First-principles data

compound, case, method, remark, "ΔWF upon coating (vacuum-level offset, band bending not included) [eV]"
bare GaN(10-10) surface, "ordered monolayer of the sulfonic acid C4H10O3S (R-SO3H → RSO3* + H*, R = butyl, H* on a surface anion), 2.43 molecules per square nanometre, with 2 in the computational cell", rev-vdW-DF2, this kind of calculation missed its lab check; such changes were mostly too negative, -0.27
bare MgO(100) surface, "ordered monolayer of the phosphonic acid C8H19O3P (R-PO(OH)2 → RPO3H* + H*, R = octyl, H* on a surface anion), 4.55 molecules per square nanometre, with 2 in the computational cell", BEEF-vdW on rev-vdW-DF2 geometries, "this kind of calculation missed its lab check; such changes were mostly too negative; protons moved, so the layer isn't quite the equation's product; the molecules pull a cation off the surface, and may etch it", 0.19